First-principles data

Within r2SCAN, wurtzite BeS in P63mc (at 600 K) is found to have a frequency below which heat is carried (50%) of 157 cm-1 and a frequency below which heat is carried (90%) of 267 cm-1.

Within r2SCAN, perovskite CaZrS3 in Pnma (at 300 K) is found to have a frequency below which heat is carried (50%) of 51 cm-1 and a frequency below which heat is carried (90%) of 153 cm-1.

Al3O3N in R-3m, no. 166 (temp. 300 K) was studied in r2SCAN, where its frequency below which heat is carried (50%) equals 143 cm-1 and its frequency below which heat is carried (90%) equals 351 cm-1.

La3LuBeS7 in P63 (at 600 K) was studied in r2SCAN, where its frequency below which heat is carried (50%) equals 34 cm-1 and its frequency below which heat is carried (90%) equals 113 cm-1.

NbSe2Cl2 in P-1, no. 2 (temp. 300 K) was studied in r2SCAN+rVV10, where its frequency below which heat is carried (50%) equals 39 cm-1 and its frequency below which heat is carried (90%) equals 77 cm-1.

Within r2SCAN+U, Mn2CuCaBa2F14 in C2/c, no. 15 (temp. 300 K) is found to have a frequency below which heat is carried (50%) of 40 cm-1 and a frequency below which heat is carried (90%) of 167 cm-1.

double perovskite TaLa2NaO6 (temp. 300 K) was studied in r2SCAN, where its frequency below which heat is carried (50%) equals 43 cm-1 and its frequency below which heat is carried (90%) equals 159 cm-1.

MgSc2SnO6 in R3 (at 300 K) was studied in r2SCAN, where its frequency below which heat is carried (50%) equals 74 cm-1 and its frequency below which heat is carried (90%) equals 199 cm-1.

Within r2SCAN+rVV10, ordered ZrTe0.5S1.5 in C2/m, no. 12 (temp. 600 K) is found to have a frequency below which heat is carried (50%) of 40 cm-1 and a frequency below which heat is carried (90%) of 109 cm-1.

Within r2SCAN, CaPtO3 in Cmcm (at 600 K) is found to have a frequency below which heat is carried (50%) of 108 cm-1 and a frequency below which heat is carried (90%) of 292 cm-1.

GaGeS in R-3m (at 300 K) was studied in r2SCAN+rVV10, where its frequency below which heat is carried (50%) equals 67 cm-1 and its frequency below which heat is carried (90%) equals 119 cm-1.

BaSbF7 in P-1, no. 2 (temp. 300 K) was studied in r2SCAN, where its frequency below which heat is carried (50%) equals 39 cm-1 and its frequency below which heat is carried (90%) equals 244 cm-1.

Within r2SCAN+U, MnInB2O6 in P-1, no. 2 (temp. 600 K) is found to have a frequency below which heat is carried (50%) of 87 cm-1 and a frequency below which heat is carried (90%) of 262 cm-1.

PtSrSbO6 in P312, no. 149 (temp. 300 K) was studied in r2SCAN, where its frequency below which heat is carried (50%) equals 61 cm-1 and its frequency below which heat is carried (90%) equals 134 cm-1.

magnesium metaborate (MgB2O4) in C2/c, no. 15 (temp. 300 K) was studied in r2SCAN, where its frequency below which heat is carried (50%) equals 143 cm-1 and its frequency below which heat is carried (90%) equals 409 cm-1.

Within r2SCAN, ilmenite cadmium metatitanate (temp. 600 K) is found to have a frequency below which heat is carried (50%) of 59 cm-1 and a frequency below which heat is carried (90%) of 235 cm-1.